Q: What does rVV10 give for SnGeBi2Te5 (R3m)?
A: The wavenumber of the lowest-lying optical phonon at the Brillouin zone centre (negative if imaginary) is 22.26 cm^-1.